La3ScZn4 (P4/mmm)
functional: PBEsol
electronic DOS in a window of about ±0.4 eV centered on the Fermi energy: 0.967 states/eV per atom

Sc3AlAs4S16 (I-4)
functional: MVS
hole effective mass (harmonic mean over directions): 2.863 m_0

Sr4RhAg2 (C2/m), (110) surface, 13.2 Å film
functional: HSE12
electronic DOS in a window of about ±0.2 eV centered on the Fermi energy: 0.524 states/eV per atom

Sn4SO2Se3Te2 (Pm)
functional: rev-vdW-DF2
remark: doubtful: the cell and its end members may not have kept one structure
Sn4S3Se3Te2–Sn4O3Se3Te2 mixing energy (Pm endmembers as reference): 12.98 meV/atom

Hf2Ni2GaBi (Fdd2), As substituting for Bi, 1 in 4
functional: HISS+SOC
calculated largest gap near EF: 0.444 eV
calculated energy separation between the highest filled and lowest empty states: 0.444 eV

HfZr2Se2Te4 (Cm), sheet, 2 layers
functional: GAM
electronic DOS in a window of about ±0.2 eV centered on the Fermi energy: 0.220 states/eV per atom

Zn2In3 (P4/mbm)
functional: PBEsol
remark: without LO-TO splitting
top zone-centre optical mode: 179 cm^-1

BaSr2Sc2O6 (I4/mmm)
functional: SevenNet-l3i5 (machine-learned potential)
volume: 16 Å3/atom